Computed values

Crystal, Symmetry, System, Method, Result
Al₅BO, C2, -, r2SCAN meta-GGA, density ρ 2.149 g/cc; mean nearest-neighbor separation 1.966 Å; unit cell dimension a 11.78 Å; b lattice parameter 7.097 Å; unit-cell edge length c 7.320 Å; β angle of the conventional unit cell 125.2 degrees
L10 CuNi, -, "(110) slab, 3.4 Å slab", DFT-LDA, E_surf 2.49 J/m^2